First-principles data

CsAcSSe in R3m by MACE-MPA-0 (machine-learned potential) => bulk modulus 25 GPa
manganese gallate (MnGa₂O₄) in C2/m by DFT-PBEsol (remark: not the ground state) => bulk modulus 158 GPa
intermetallic CoNi₂Cu₂ in P3̄m1 by EAM (force field) => bulk modulus 148 GPa
PoSe3 in Im-3m by WC => bulk modulus 71 GPa
V4FeGe3 in I4/mcm by DFT-PBEsol => bulk modulus 192 GPa
KSnFI₂ in P2₁/m by rVV10 => bulk modulus 17 GPa
intermetallic MnAl₃ in P4₂/mnm by DFT-PBEsol => bulk modulus 110 GPa
intermetallic BaBi₂ in I4₁/amd by DFT-r2SCAN => bulk modulus 39 GPa
ruthenium cobalt aluminum silicide (RuCo₄AlSi₄) in Amm2 by PET-OMat-S (machine-learned potential) => bulk modulus 200 GPa
yttrium rhodium gallium silicide (YRh₂GaSi) in P4/nmm by DFT-PBEsol => bulk modulus 158 GPa
intermetallic La₂Ru₂Ga in C2/c by DFT-r2SCAN => bulk modulus 84 GPa
intermetallic Ti₇Co₆ in R3̄m by MEAM (force field) => bulk modulus 163 GPa